Simulation summary

Task: estimate the HSE06 on r2SCAN geometries result for a recoiling O atom in Al2O3 (corundum structure, bonded to 4 Al, 190-atom cell at 0 K, kicked about 3° off [0001], 49° from pointing at a bonded neighbour, on a line that passes 0.3 Å from the O atom 4.3 Å ahead, one trajectory after a recoil of 35.7 eV) (remark: not checked against measurements).
Answer: E_stored (relaxed defect configuration) 11.24 eV

Task: estimate the HSE06 on r2SCAN geometries result for a recoiling Ge atom in Ge (Fd-3m) (bonded to 4 Ge, 144-atom cell at 0 K, kicked along [-1 -0.32 -0.49], 54° from pointing at a bonded neighbour, on a line that passes 0.6 Å from the Ge atom 4.7 Å ahead, one trajectory after a recoil of 14.3 eV) (remark: not checked against measurements).
Answer: E_stored (relaxed defect configuration) 6.20 eV